Simulation summary

CsRbZnS [No. 216] | TASK | mean electron mass: 0.44 electron masses
Al4Te3SeAt4 [P1] | TASK (remark: doubtful) | mean electron mass: 0.40 electron masses
LaYCu2S4 [No. 164] | r2SCAN | mean electron mass: 0.81 electron masses
BaCu2SiS3Se [No. 1] | AK13 | mean electron mass: 0.65 electron masses
Cd2Sn2S3Se [No. 8] | PBEsol (remark: doubtful) | mean electron mass: 0.62 electron masses
Na2GaAlO4 [I-4] | LDA | mean electron mass: 0.38 electron masses
CsRbIn2O2 [No. 8] | r2SCAN | mean electron mass: 0.46 electron masses
K2MgGeS4 [No. 121] | r²SCAN+D3(BJ)-ATM | mean electron mass: 0.71 electron masses
CaCdF4 [No. 141] | HSE06 | mean electron mass: 0.53 electron masses
Na2YBiTe2Se2 [P2/m] | PBEsol (remark: doubtful) | mean electron mass: 0.20 electron masses
CaZn2PCl3 [No. 6] | r2SCAN | mean electron mass: 0.29 electron masses
CaSnBr4 [No. 12] | rVV10 | mean electron mass: 0.54 electron masses
Na2BiH [I4mm] | PBEsol | mean electron mass: 0.06 electron masses
MgCuAgSiSe4 [No. 82] | HISS | mean electron mass: 0.19 electron masses
Rb2AsCl5 [I4mm] | MGGAC (remark: doubtful) | mean electron mass: 1.64 electron masses
KICl2 [P63/mmc] | SCAN+rVV10 | mean electron mass: 0.87 electron masses
ZnIn2GeO6 [No. 148] | SCAN+rVV10 | mean electron mass: 0.21 electron masses
CsLi2Cl2I [No. 11] | r2SCAN | mean electron mass: 0.41 electron masses
Ca2Li2SeTeF2 [No. 99] | r²SCAN+rVV10 | mean electron mass: 0.39 electron masses
MgSc2ZrO6 [R3] | r2SCAN | mean electron mass: 2.10 electron masses
AgZn2InSe4 [I-42m] | HSE06 | mean electron mass: 0.12 electron masses
AlPSiS [P3m1] | HSE06+D3(BJ) | mean electron mass: 0.45 electron masses
SrMg5Sb4 [P-3m1] | HLE17 | mean electron mass: 0.37 electron masses
HfTiZr2S6Se2 [No. 8] | optPBE-vdW (remark: doubtful) | mean electron mass: 0.65 electron masses